## Ba3IrO6 (C2/m), +2.4% biaxial strain in the (010) plane
HSE06 results
remark: doubtful: two programs disagree under PBEsol
magnetic moment: 0.30 μB per atom

## Mn2IrO4 (Imma), Imma order with 62% unlike pairs
HSE06 results
remark: not the ground state
magnetic moment: 1.14 μB per atom

## HfSnVS6 (P312)
rev-vdW-DF2 results
magnetic moment: 0.10 μB per atom

## SrFeCr2O8 (P-3m1), -1% uniaxial strain along [11-20]
HSE06 results
magnetic moment: 0.33 μB per atom

## Mn4GaAl3 (Pmmm), spins alternating (010) planes
PBEsol results
magnetic moment: 0.00 μB per atom

## Sr2Cu2Cr2TeS5 (Pm), on the lattice of Ba2Cu2Cr2TeS5
HSEsol results
magnetic moment: 0.50 μB per atom

## Fe3Pd3Pt2Ni2 (Pm)
PBEsol results
magnetic moment: 1.17 μB per atom

## TiN (P-6m2), on the lattice of MoN
LDA results
magnetic moment: 0.00 μB per atom